First-principles data

- rock-salt BaSe(001), 13.3 Å film: PBE0@PBE VBM depth below vacuum 5.23 eV [experiment: BaSe (cubic, Fm-3m): ionisation energy 4.7 eV (298 K, photoelectric threshold)]
- InSe(001) (space group Pnnm), 8.3 Å film: HSE06@PBE VBM depth below vacuum 5.70 eV
- Zn2CdS2Se(11-20) (space group P3m1), 3.9 Å film: PBE+D3(BJ) VBM depth below vacuum 6.00 eV
- BiNaF6(001) (space group Fm-3m), 13.0 Å film: HSE06@PBE VBM depth below vacuum 11.79 eV
- stibnite Sb2S3 (space group Pnma), 2D form, 3 layers: r2SCAN+D3(BJ) VBM depth below vacuum 5.60 eV
- Al2O3, (0001) film, about 9 Å thick, with Ga for the outermost Al: DFT (PBEsol) VBM depth below vacuum 6.38 eV
- AlN, film, in (001) orientation,, about 8 Å thick, with In for the outermost Al: rSCAN VBM depth below vacuum 1.89 eV
- Nb2S5 (space group Pmmn), 2D form, 1 layer: r2SCAN+rVV10 VBM depth below vacuum 6.86 eV
- CoSbO4 (space group Imma), (110) surface, 8.4 Å film: DFT (PBEsol) VBM depth below vacuum 5.73 eV
- HfPdO3(11-20) (space group R-3), 5.5 Å film: DFT (PBE) (remark: doubtful: the cells may differ in a second way, such as a distortion that only some of them made, so their differences needn't come from the stated change) VBM depth below vacuum 5.84 eV
- Al2InPAs2(100) (space group Imm2), 4.1 Å film: PBE+D3(BJ) VBM depth below vacuum 5.68 eV
- Ti2HfSi3C6(010) (space group Cm), 4.8 Å film: DFT (PBEsol) VBM depth below vacuum 4.30 eV
- ordered WS1.5Se0.5 (space group Pm), 2D form, 1 layer: HSE06@PBE (remark: doubtful) VBM depth below vacuum 5.92 eV
- KO3Br(11-20) (space group R3m), 17.8 Å film: DFT-LDA VBM depth below vacuum 6.69 eV
- LiNaSb2Se4(010) (space group Cm), 5.7 Å film: SCAN VBM depth below vacuum 5.02 eV
- Cs2O(11-20) (space group R-3m), 8.5 Å film: HSE06 hybrid DFT VBM depth below vacuum 2.60 eV
- rutile MgF2(001) (space group P4_2/mnm), 4.6 Å film: DFT (PBEsol) VBM depth below vacuum 7.53 eV
- Zn3SSeTe (space group P3m1), (11-20) surface, 4.1 Å film: DFT (PBEsol) VBM depth below vacuum 5.81 eV
- WMoO6 (space group Pm), sheet, 1 layer: rev-vdW-DF2 (remark: doubtful) VBM depth below vacuum 8.40 eV
- ZrO2, film, in (010) orientation,, about 10 Å thick, with S for the outermost O: DFT (PBE) VBM depth below vacuum 6.94 eV
- GeSiO4 (space group P21), (001) surface, 21.1 Å film: DFT (PBE) VBM depth below vacuum 8.07 eV
- Bi2O2S (space group I4/mmm), (100) surface, 7.6 Å film: DFT-LDA VBM depth below vacuum 5.21 eV
- defect stannite In2ZnSe4(101), 5.1 Å film: DFT (PBEsol) VBM depth below vacuum 6.19 eV
- CaAsTe3 (space group R-3), 2D form, 3 layers: DFT-LDA VBM depth below vacuum 5.69 eV
- monoclinic NbLaO4(010), 17.1 Å film: DFT (PBEsol) VBM depth below vacuum 6.90 eV
- ordered Hf0.4Zr0.6S2 (space group C2/m), 2D form, 2 layers: vdW-DF-cx VBM depth below vacuum 6.35 eV
- CsI3 (space group Pnma), (001) surface, 15.1 Å film: DFT (PBE) VBM depth below vacuum 5.95 eV
- ZnCdSeTe(11-20) (space group R3m), 6.3 Å film: DFT-LDA VBM depth below vacuum 5.56 eV
- alpha-CdSO4(100), 6.5 Å film: r2SCAN+D3(BJ) VBM depth below vacuum 7.95 eV
- Al2GaP3(11-20) (space group P3m1), 5.8 Å film: revPBE VBM depth below vacuum 5.40 eV
- CsCl, film, in (110) orientation,, about 14 Å thick, with I for the outermost Cl: DFT (PBEsol) VBM depth below vacuum 5.04 eV
- ordered Zr0.5Ti0.5O2(100) (space group Pmma), 3.9 Å film: r2SCAN0 VBM depth below vacuum 8.85 eV